Calculated properties

| formula | space group | system | theory | remark | result |
|---|---|---|---|---|---|
| LuScSi2O7 | C2 | - | SevenNet-l3i5 (machine-learned potential) | - | lowest optical phonon at the zone centre (negative if imaginary) 117.5 cm⁻¹ |
| Zn3SeTe2 | I-4m2 | - | DFT (PBEsol) | - | lowest optical phonon at the zone centre (negative if imaginary) 53.98 cm⁻¹ |
| Cd3PbS4 | Pm-3m | - | PET-OMAD-S (machine-learned potential) | - | lowest optical phonon at the zone centre (negative if imaginary) 45.79 cm⁻¹ |
| RuCo4Si10 | R-3m | - | PET-OMat-S (machine-learned potential) | - | lowest optical phonon at the zone centre (negative if imaginary) 71.50 cm⁻¹ |
| monoclinic indium monoselenide | - | - | optB88-vdW | - | lowest optical phonon at the zone centre (negative if imaginary) 53.86 cm⁻¹ |
| BN (boron nitride) | P-6m2 | uniaxial [11-20] strain of -1.5% | rev-vdW-DF2 | - | lowest optical phonon at the zone centre (negative if imaginary) 44.46 cm⁻¹ |
| Sr3SiSe | P3m1 | at 1 GPa | PET-OMat-S (machine-learned potential) | - | lowest optical phonon at the zone centre (negative if imaginary) 48.71 cm⁻¹ |
| MnCoSSe | P-6m2 | - | MACE-MPA-0 (machine-learned potential) | - | lowest optical phonon at the zone centre (negative if imaginary) -42.54 cm⁻¹ |
| ScAlN2 | P4/mmm | - | AM05 | - | lowest optical phonon at the zone centre (negative if imaginary) 227.9 cm⁻¹ |
| Hf2S (dihafnium sulfide) | P6_3/mmc | - | DFT (PBE) | - | lowest optical phonon at the zone centre (negative if imaginary) 76.59 cm⁻¹ |
| 2H-elemental silver | - | +1.2% (10-10) biaxial strain | optB88-vdW | - | lowest optical phonon at the zone centre (negative if imaginary) 60.67 cm⁻¹ |
| Na2ZnSiO4 (sodium zinc orthosilicate) | C222_1 | - | MACE-MPA-0+D3(BJ) (machine-learned potential) | - | lowest optical phonon at the zone centre (negative if imaginary) 37.64 cm⁻¹ |
| Sc2AlN3 | P-3m1 | - | DFT (PBEsol) | - | lowest optical phonon at the zone centre (negative if imaginary) 185.8 cm⁻¹ |
| Al2GaAs3 | I-4m2 | - | PBEsol+D3 | - | lowest optical phonon at the zone centre (negative if imaginary) 76.89 cm⁻¹ |
| AlGa2N3 | Imm2 | +1.5% (001) biaxial strain | PET-OMat-S (machine-learned potential) | - | lowest optical phonon at the zone centre (negative if imaginary) 176.1 cm⁻¹ |
| TaNbN2 | P-6m2 | +3% biaxial strain in the (11-20) plane | r2SCAN+D3(BJ)-ATM | - | lowest optical phonon at the zone centre (negative if imaginary) 142.3 cm⁻¹ |
| AgLiCl2 | R-3m | uniaxial [0001] strain of +1% | PBE+D3 | - | lowest optical phonon at the zone centre (negative if imaginary) 69.60 cm⁻¹ |
| PbSnF2I2 | P4mm | - | PET-MAD-S 1.6 (machine-learned potential) | - | lowest optical phonon at the zone centre (negative if imaginary) -87.97 cm⁻¹ |
| CaPdBr6 | R-3 | - | PET-MAD-S 1.6 (machine-learned potential) | - | lowest optical phonon at the zone centre (negative if imaginary) 59.36 cm⁻¹ |
| Ba2HfO4 | I4/mmm | P = 12 GPa | DFT (PBE) | - | lowest optical phonon at the zone centre (negative if imaginary) 104.1 cm⁻¹; mean electronic relative permittivity 4.444 |
| CaCNP | R3m | - | MACE-MPA-0 (machine-learned potential) | - | lowest optical phonon at the zone centre (negative if imaginary) 133.3 cm⁻¹ |
| Nb3VC2 | P3m1 | - | DFT (PBE) | doubtful: the k-mesh, or the interpolation on it, may be too coarse | lowest optical phonon at the zone centre (negative if imaginary) 59.50 cm⁻¹ |
| W3Nb3PtAg | Pmmm | - | PET-MAD-S 1.6 (machine-learned potential) | - | lowest optical phonon at the zone centre (negative if imaginary) 52.51 cm⁻¹ |
| PbNiCo2O4 | P2/m | - | PET-MAD-S 1.6 (machine-learned potential) | - | lowest optical phonon at the zone centre (negative if imaginary) -34.28 cm⁻¹ |